unsupported (0001) film of hexagonal (P-3m1) La2O3, 4 cation layers thick, 1 NH3 adsorbed per side per 53 Å², (2×2) surface unit cell, indices of the 3.9 × 3.9 × 6.1 Å bulk cell
functional: r2SCAN+rVV10
remark: not checked against measurements; sensitive to the arrangement of H; the k-mesh can miss a band edge
VBM depth below the mean vacuum level of the two faces: 4.65 eV
electron affinity averaged over both surfaces: 0.70 eV
calculated bandgap (counting any surface states): 4.0 eV

slab model of the orthorhombic Pca21 HfO2 (111) surface (free-standing, 6 cation layers), polar axis c, with 1 × (OH⁻ added on the positive face and H⁺ added on the negative face), doped with 1 Ti for Hf per 45 Å² cell, dopants in the outermost cation layer at the polarization's negative face
functional: one-shot HSE06 on r2SCAN+rVV10 orbitals and geometries
remark: not checked against measurements; sensitive to the arrangement of H; the k-mesh can miss a band edge
surface ionization energy at the positive end of the polarization: 7.29 eV
ionisation potential at the negatively polarised face: 6.84 eV
depth of the conduction band minimum below the vacuum level of the positive polar face: 2.61 eV
electron affinity of the negative polar surface: 2.17 eV
calculated bandgap (counting any surface states): 4.7 eV

slab model of the tetragonal ZrO2 (100) surface (P42/nmc, free-standing, 8 cation layers), hkl in the 3.6 × 3.6 × 5.2 Å cell setting, 2×1 surface supercell, pristine surfaces
functional: one-shot HSE06 on r2SCAN+rVV10 orbitals and geometries
remark: not checked against measurements; it may have no barrier to the lower form; only metastable; the k-mesh can miss a band edge
ionisation energy on the higher-vacuum-level side: 7.77 eV
ionisation energy on the lower-vacuum-level side: 6.42 eV
electron affinity (EA) at the higher-vacuum-level face: 3.48 eV
depth of the conduction band minimum below the lower of the two surface vacuum levels: 2.14 eV
calculated bandgap (counting any surface states): 4.3 eV

isolated ZnO(100) slab of 8 cation planes built from the B1 (Fm-3m) phase, 2×2 slab, coverage of 4 H2O per 36 Å² on each face
functional: one-shot HSE06 on r2SCAN+rVV10 orbitals and geometries
remark: this method missed its lab check; sensitive to the arrangement of H; the k-mesh can miss a band edge
ionisation energy from the bulk band edge (mean of both faces): 6.84 eV

a free-standing (100) film of 8 cation layers cut from rock salt (Fm-3m) MgO, 2×2 cell, with 4 HF taken up on each face per 35 Å² cell
functional: r2SCAN+rVV10
remark: the same calculation in HSE06 missed its lab check; sensitive to the arrangement of H; the k-mesh can miss a band edge
ionisation energy from the bulk band edge (mean of both faces): 5.48 eV

freestanding ZrO2 membrane with (-111) faces and 6 cation layers, derived from the monoclinic P21/c polymorph, clean surfaces, 1 Zn substituting for Zr and 1 O vacancy per 44 Å² cell, dopants in the surface cation layer
functional: one-shot HSE06 on r2SCAN+rVV10 orbitals and geometries
remark: not checked against measurements; the k-mesh can miss a band edge
vacuum level on the side nearer the dopants minus the valence band edge energy: 7.68 eV
IP (far surface): 7.59 eV
E_vac − E_CBM at the surface near the dopants: 2.58 eV
electron affinity (E_vac − EC), far face: 2.49 eV
calculated bandgap (counting any surface states): 5.1 eV

slab model of the tetragonal HfO2 (110) surface (P42/nmc, free-standing, 2 cation layers), bare slab, lateral cell dimensions optimized, areas based on the original cut, indices in the 3.6 × 3.6 × 5.2 Å basis
functional: HSE06 on r2SCAN+rVV10 geometries
remark: not checked against measurements; the film left that phase as it relaxed, and what it became depends on the search; the k-mesh can miss a band edge
VBM depth below the mean vacuum level of the two faces: 9.54 eV
electron affinity averaged over both surfaces: 2.75 eV
calculated bandgap (counting any surface states): 6.8 eV

slab model of the tetragonal Hf0.5Zr0.5O2 (112) surface (P42/nmc, free-standing, 8 cation layers), indices in the a, b, c = 3.6, 3.6, 5.2 Å setting, Hf/Zr alternating plane by plane, after adsorption of 3 HCl per side per 37 Å² cell
functional: r2SCAN+rVV10
remark: not checked against measurements; it may have no barrier to the lower form; sensitive to the arrangement of H; only metastable; the k-mesh can miss a band edge
ionisation energy on the higher-vacuum-level side: 8.10 eV
ionisation energy on the lower-vacuum-level side: 7.95 eV
electron affinity (EA) at the higher-vacuum-level face: 4.36 eV
depth of the conduction band minimum below the lower of the two surface vacuum levels: 4.21 eV